Calculated properties

Crystal & Space group & System & Functional & Theoretical electronic band gap [eV] \\
\hline
SnSi11 & R3 & +1.5% biaxial strain in the (0001) plane & RPBE & 0.39 \\